{"formula": "ZnInGaO4", "sg": "R3m", "case": "Pb substituting for In, ordered structure, charge state +1, phonon-carrier scattering neglected, defect concentration 1×10²⁰ cm⁻³, directionally averaged", "xc": "r2SCAN + T-matrix and Boltzmann transport", "remark": "this method missed its lab check on dopants that give free carriers; the defect's scattering is probably a little low; the real, disordered material conducts heat much less well; probably a little high, from the phonon mesh", "reduction of the lattice thermal conductivity at 300 K [%]": 12, "added thermal resistivity at 300 K [m K/kW]": 5.7}
{"formula": "alpha-Al2O3", "case": "vanadium substituting for Al, neutral defect with 2 unpaired electrons, concentration 1 × 10²⁰ cm⁻³, directionally averaged", "xc": "PBEsol (partly with r2SCAN force constants) + T-matrix and Boltzmann transport", "remark": "the same calculation in r2SCAN missed its lab check; leaves out scattering by the defect's spin or reorientation; sensitive to a small gap between the defect's levels", "reduction of the lattice thermal conductivity at 300 K [%]": 9.5, "added thermal resistivity at 300 K [m K/kW]": 2.9}
{"formula": "zinc-blende BN", "case": "C interstitial defect, 1 × 10²⁰ cm⁻³ defects in the -1 charge state, 1 unpaired electron each, excluding scattering by free carriers", "xc": "r2SCAN + T-matrix and Boltzmann transport", "remark": "this method missed its lab check on dopants that give free carriers; the defect's scattering is probably a little low; leaves out scattering by the defect's spin or reorientation", "reduction of the lattice thermal conductivity at 300 K [%]": 53, "added thermal resistivity at 300 K [m K/kW]": 1.4}
{"formula": "zinc-blende InAs", "case": "La substituting for In, neutral, defect concentration 1 × 10²⁰ cm⁻³", "xc": "r2SCAN + T-matrix and Boltzmann transport", "remark": "this method missed its lab check; the host's gap nearly or wholly closes in this functional", "reduction of the lattice thermal conductivity at 300 K [%]": 59, "added thermal resistivity at 300 K [m K/kW]": 59}